Calculated properties

Formula & Symmetry & System & Method & Result \\
\hline
Ag$_2$AuMg$_3$ & - & film with its surfaces parallel to the (101) planes, ≈9-Å-thick layer, film plane {310} in the underlying cubic frame, outermost Ag exchanged for Li & DFT (PBEsol) & mean distance to the closest neighbouring atom 2.758 Å; vertical height h between the lowest and highest atoms 8.882 Å; minimum distance d$_{min}$ from a substitution site to any atom in the rest of the slab 2.646 Å \\
TiNb3 & Fm-3m & (110) surface, 13.8 Å film & DFT (r2SCAN) & mean distance to the closest neighbouring atom 2.760 Å; geometric slab thickness excluding atomic radii 11.51 Å; shortest interatomic distance 2.686 Å \\
orthorhombic SnTi$_3$ & - & (110) slab, 5.0 Å thick film & DFT (r2SCAN) & mean distance to the closest neighbouring atom 2.623 Å; geometric slab thickness excluding atomic radii 3.637 Å; shortest interatomic distance 2.542 Å \\
orthorhombic AsCuSe$_2$ & Pna2$_1$, #33 & (100) slab, 3.8 Å thick film & DFT (r2SCAN) & mean distance to the closest neighbouring atom 2.360 Å; geometric slab thickness excluding atomic radii 1.439 Å; shortest interatomic distance 2.344 Å \\